At the HSE06 level, orthorhombic Na2GdCl5 [Pnma] shows a computed band gap of 5.79 eV.
According to HSE06, rhombohedral Ca2PF [R-3m] has a computed band gap of 1.96 eV.
At the HSE06 level, tetragonal ordered Mg0.5Hg0.5Se [I-42d] shows a computed band gap of 1.69 eV.
At the HSE06 level, diaspore (AlO(OH)) shows a computed band gap of 7.74 eV.
At the HSE06 level, monoclinic Gd3Bi2O8 [Cm] shows a computed band gap of 0.69 eV.
At the r2SCAN level, orthorhombic ordered Cd0.75Zn0.25S [Pmn2_1] shows a computed band gap of 1.81 eV.
At the r2SCAN level, MnCoGa [P3m1] shows a computed band gap of 0.00 eV.
At the HSE06 level, triclinic Ba4Sn11RuO16 [P1] shows a computed band gap of 1.67 eV.
According to an optimally tuned hybrid, cubic Ca4Al6O13 [I-43m] has a computed band gap of 7.19 eV.
At the r2SCAN level, tetragonal Nb2CuSi2 [P4/mbm] shows a computed band gap of 0.00 eV.
At the PBE0 level, orthorhombic SrMg2O3 [Immm] shows a computed band gap of 5.72 eV.
According to HSE06, changchengite (BiIrS) has a computed band gap of 1.43 eV.